In2B2PSbAs2 (Pm) by r²SCAN+SOC -> formation energy 0.16 eV per atom
PtPbO4 (No. 109) by r2SCAN meta-GGA -> formation energy -0.77 eV per atom